Formula	Functional	Remark	Harmonic heat capacity (100 K) [J/(g K)]	Harmonic heat capacity (150 K) [J/(g K)]	Harmonic heat capacity (200 K) [J/(g K)]	Harmonic heat capacity (250 K) [J/(g K)]	Harmonic heat capacity (300 K) [J/(g K)]	Harmonic heat capacity (400 K) [J/(g K)]
a-Al2O3–SiO2–P2O5 (31.5 mol% Al2O3, 60.1 mol% SiO2, 8.4 mol% P2O5)	r2SCAN+rVV10	a learned potential made the glass	0.257	0.415	0.549	0.661	0.754	0.892
a-Al0.49Si0.32Hf0.19O1.28N0.32	r2SCAN+rVV10	a learned potential made the glass	0.169	0.277	0.372	0.450	0.512	0.601
a-Nb2O5–La2O3–Al2O3 (50 mol% Nb2O5, 27 mol% La2O3, 23 mol% Al2O3)	r2SCAN+rVV10	a learned potential made the glass	0.192	0.286	0.359	0.414	0.455	0.510
a-Si11C56O5H28 (at.%, 1.690 g/cm3)	r2SCAN+rVV10	a learned potential made the glass	0.254	0.422	0.588	0.749	0.900	1.16